First-principles data

* ilmenite-type MnNaCl3, (10-11) slab, film thickness 16.2 Å: r2SCAN meta-GGA γ_surf 0.30 J m⁻²
* intermetallic MgTiGa2 (space group P4/mmm): r2SCAN meta-GGA DOS near E_F (about ±0.4 eV) 0.387 states/eV per atom
* PbCd3Se2S2 (space group Cm): r2SCAN meta-GGA mass density 5.675 g/cm^3, mean NN distance 2.595 Å, a 15.37 Å, lattice parameter b 4.327 Å, cell length c 7.129 Å, β (conventional cell) 108.9 deg
* TiTaSi (titanium tantalum silicide) (space group P4/nmm), (100) slab, film thickness 10.7 Å: GGA-PBEsol γ_surf 2.64 J m⁻²